Calculations on neutral oxygen at an interstitial site ($\mathrm{O_{i}}$) in NbSi$_2$ [P3$_2$12, no. 153] (27-atom cell, Nb-rich) with SevenNet-l3i5 (machine-learned potential) yield an energy of formation of 0.3 eV.